formula	case	theory	remark	result
Si-C scission of SiF₃-CF₃ by undissociated HF in water, modelling a low-k film before or after plasma exposure	1 M etchant, 3 more waters treated explicitly, associative channel	ωB97M-V/SMD//B3LYP-D4	this method missed its lab check; no saddle was found, so a constrained structure stands in for it	electronic energy of the first transition state relative to the separated reactants (Si-F forms and 2 H transfers) -17.2 kJ/mol
aqueous-phase reaction of NH₂O⁻ with SiH₂F-SiH₃ (Si cluster model) that breaks the Si-Si bond	1 M etchant, 3 more waters treated explicitly, associative channel	ωB97M-V/SMD//B3LYP-D4	this method missed its lab check; no saddle was found, so a constrained structure stands in for it	electronic energy of the first transition state relative to the separated reactants (Si-O forms) -26.9 kJ/mol